Calculated properties

β-magnesium silicide; r²SCAN0; zone-center transverse-optic mode frequency ωTO: 288 1/cm [lab value: zone-centre TO phonon 278 cm⁻¹ (infrared absorption maximum)]
Ca12Al14O33 (C12A7) (I-4); r²SCANh (remark: the highest polar mode's); zone-center transverse-optic mode frequency ωTO: 943 1/cm